Calculated properties

cubic elemental rhodium [No. 225], Be diffusion via vacancies, on Rh's site, paired with a vacancy of Rh by optB86b-vdW on r2SCAN geometries (remark: the same calculation in r2SCAN missed its lab check on differences between solutes) -> activation energy of diffusion with equilibrium vacancies 3.21 eV, activation energy of diffusion at a fixed vacancy concentration 1.17 eV